## Pt₂LaGeSi [No. 129]
r2SCAN meta-GGA results
g(E_F): 0.51 per eV per atom

## Rh₂NiTe₂ [No. 72]
r2SCAN meta-GGA results
g(E_F): 0.34 per eV per atom

## Sc₄SiCSb [No. 63]
r2SCAN meta-GGA results
g(E_F): 0.69 per eV per atom

## Ta3V2Ga3 [P63/mcm]
r2SCAN meta-GGA results
g(E_F): 0.45 per eV per atom

## Rb4OCl [C2/c]
r²SCAN+rVV10 results
g(E_F): 0.25 per eV per atom

## Ga₂AgSr₂ [No. 12]
r2SCAN meta-GGA results
g(E_F): 0.45 per eV per atom

## SnAu₂Sc [No. 225]
r2SCAN meta-GGA results
g(E_F): 0.33 per eV per atom

## AlCrMg₁₄ [No. 38]
r2SCAN meta-GGA results
g(E_F): 0.38 per eV per atom